crystal & space group & functional & hole mass (harmonic mean over directions) [m_e] & energy of mixing from In4AlP4Sb and In4AlAs4Sb in the I-4 structure [meV/atom] \\
\hline
In4AlAs2P2Sb & C2 & DFT-PBEsol & 0.071 & 1.324 \\